{"compound": "Co2GeSiV", "space_group": "Cmcm, no. 63", "method": "r2SCAN+rVV10", "remark": "doubtful: it includes the strain energy of another functional's geometry", "excess enthalpy over a mechanical mixture of I4/mmm Co2VSi2 and I4/mmm Co2VGe2 [meV per atom]": 0.856}